## low-density non-crystalline InGaZnO$_{4}$ (mass density 5.53 g/cm³), Zn atom (neighbours O at 1.91, 1.92 and 1.98 Å; H at 1.75 Å; nearest metal Zn at 3.09 Å; 1.75 Å from the defect) at interstitial H (charge 0; as H on metal; nearest metals Zn at 1.7 Å, Zn at 1.8 Å, Ga at 3.1 Å, Zn at 3.4 Å and Ga at 3.6 Å)
HSE06 on r²SCAN geometries results
remark: a learned potential made the glass; the structure isn't a minimum in HSE06; the isotropic part lacks core polarization; this form is never the stable one in HSE06
isotropic ⁶⁷Zn hyperfine coupling: -28.1 MHz
principal ⁶⁷Zn hyperfine value (smallest in size): -9.8 MHz
principal ⁶⁷Zn hyperfine value (middle in size): -33.1 MHz
principal ⁶⁷Zn hyperfine value (largest in size): -41.3 MHz